- Si vacancy near the relaxed Si₀.₇₅Ge₀.₂₅(001)/SiO₂ interface, 1.2 Å into the Si0.75Ge0.25 from interface 1, at a site bonded to 1 Ge + 1 O + 2 Si: r2SCAN meta-GGA (remark: one site in one model; shallow levels aren't counted; includes a wider rearrangement of the stack; its rebonding leaves an atom further out short of a bond) most stable defect charge state with the Fermi energy at the valence-band maximum of Si₀.₇₅Ge₀.₂₅ 0.00 e, favored charge state under n-type-limit conditions, EF = EC of Si₀.₇₅Ge₀.₂₅ -1 e
- BN (space group F-43m), C on N's site next to a vacancy of B, charge -1, spin 1/2, about Cs symmetry, nucleus: B with 4 N at 1.52 to 1.59 Å, 1.52 Å from the atom with the most spin, mean of 2 alike, the lower in isotropic coupling's size of 2 such: HSE06 hybrid DFT (remark: in a test radical the isotropic part was over 25% off the all-electron value) principal ¹¹B hyperfine coupling constant of smallest magnitude -6.01 MHz, intermediate-magnitude principal value of A(¹¹B) -13.5 MHz, ¹¹B hyperfine tensor eigenvalue of largest magnitude -13.8 MHz, part of the ¹¹B hyperfine constant a_iso due to core-electron spin polarization 0.91 MHz
- AlCpCl2 adsorbed on Al-terminated NiAl(100): RPBE//rev-vdW-DF2 (remark: the same calculation in rev-vdW-DF2 missed its lab check on binding energies; an adsorbate's ring lies on the surface, and has nearly left its metal; some starts fell apart, so it may be short-lived) harmonic Gibbs free energy of adsorption at 10 Pa and 200 °C -0.30 eV, harmonic Gibbs free energy of adsorption at 10 Pa and 300 °C 0.01 eV, harmonic Gibbs free energy of adsorption at 10 Pa and 400 °C 0.31 eV
- Ru(CO)5 adsorbed on Al-terminated RuAl(100) precovered with 5.0 C2H5 per nm², 1.61 nm² cell: RPBE//rev-vdW-DF2 (remark: a rough estimate, and no saddle) ΔE_pen of the molecule through the layer, relative to the free gas-phase molecule 3.26 eV